{"formula": "amorphous InGaZnO4 of low density (5.53 g/cm³)", "case": "Ga atom (bonded to 4 O; 3.25 Å from the defect) at interstitial H (charge +1; as a hydroxyl; nearest metals Zn at 2.6 Å, In at 2.7 Å, In at 2.8 Å, Ga at 3.2 Å and Ga at 3.2 Å)", "xc": "r²SCAN", "remark": "not checked against measurements; a learned potential made the glass; includes a lasting rearrangement of the glass; without the cell's charged background, about 0.2 eV higher per unit of positive charge; with the core hole its sign may differ", "initial-state contribution to the Ga 1s binding energy shift from the average over Ga atoms in the defect-free film [eV]": 0.34, "initial-state Ga 1s core-level binding energy shift relative to the same atom in the defect-free structure [eV]": 0.23}